DFT results

Task: estimate the r2SCAN ΔSCF on r2SCAN+rVV10 geometries result for a surface In atom (bonded to 5 O, and to S of the adsorbate; 1.4 Å below the adsorbate-free surface's top heavy atom; one of 2 alike) beside the adsorbed product of the step OH* + H2S → SH* + H2O on hydroxylated bixbyite In<sub>2</sub>O<sub>3</sub>(111) surface with 3.4 bridging OH groups per nm² (adsorbed at an areal density of 0.56/nm²) (remark: its lab check passed, but had no case like this; its calibration, in a metal, may not carry over; the product may have lower forms).
Answer: In 3d5/2 BE (vs. E<sub>vac</sub> of the adsorbate-free surface, one-point calibration to experiment) 448.45 eV